Computed values

CaIn2TiO6 (space group R3), neutral vacancy on the Ca sublattice, relative to the pure elements, supercell of 40 atoms by PBEsol -> defect formation enthalpy ΔHf 9.08 eV
BaPdO3 (space group C2/m) by HSEsol -> computed energy gap 3.11 eV
CrPt12Pd3 (space group P4/mmm) by SevenNet-0 (machine-learned potential) -> stiffness matrix element C44 81.67 GPa, ν (Hill average) 0.390
W4MoGe5Si5 (space group P1), As substituting for Ge (next to 2 Ge, 3 Si and 5 W), 1 out of 10 by r²SCAN -> lattice parameter a 4.625 Å, cell parameter along the b axis 6.537 Å, length of lattice vector c 8.008 Å, average nearest-neighbor distance at the 10-coordinate dopant site 2.681 Å, change in average atomic volume 0.211 %